Computed values

Hg4 S1 Se2 Te1 (space group P-4m2) | PBEsol | density 7.900 g/cm³ | mean distance to the nearest neighbour 2.649 Å | lattice constant a 4.381 Å | lattice constant c 12.27 Å | mean distance from the Hg site to its 4 nearest neighbours 2.676 Å